| Formula | Space group | Method | Result |
|---|---|---|---|
| dilithium peroxide | Pmmn | DFT-r2SCAN | net magnetization 0.0 Bohr magnetons per atom |
| LaZnSb2 | P4/nmm | r2SCAN+rVV10 | volume 26 Å³/atom |
| Cu3BaLi4 | P-62m | DFT-r2SCAN | mass per unit volume 3.45 g/cm^3; energy relative to competing phases 155 meV atom⁻¹; atomisation energy per atom 2.38 eV atom⁻¹; electronic density of states at the Fermi level N(EF) 0.58 per eV per atom |
| AgInTeS | I212121 | r2SCAN+rVV10 | CBM effective mass 0.11 m₀ |